DFT results

Gd:ZrO2 in the antipolar Pbca phase, 12.5 cation% Gd, with compensating V_O on 3.12% of O sites, clamped to the polar phase's (111) plane at +2% biaxial strain, in its own lowest orientation, one quasi-random Zr28Gd4O62 cell by r²SCAN+rVV10 (remark: not checked against measurements) -> shortest pseudocubic lattice parameter 5.139 Å, intermediate edge length of the pseudocubic cell 5.198 Å, longest pseudocubic axis 5.304 Å
antipolar orthorhombic (Pbca) ZrO2 with N on 3.12% of the anion sites and F on 3.12% of the anion sites, stress-free, Zr32O60N2F2 cell by r2SCAN meta-GGA (remark: not checked against measurements) -> shortest pseudocubic lattice parameter 5.057 Å, intermediate edge length of the pseudocubic cell 5.115 Å, longest pseudocubic axis 5.269 Å